Crystal; System; Theory; Remark; Ideal tensile strength change vs. pristine GB [%]
substitutional Si at the Σ5(310)[001] symmetric tilt grain boundary in fcc Cu; one Si atom per 0.20 nm² of boundary, pulled along its normal at 0 K with the lateral lattice held, 40-site bicrystal 3.6 Å across at its narrowest with boundaries 12 Å apart; DFT (PBEsol); "not checked against measurements; too small to tell from the scatter between runs"; -0.9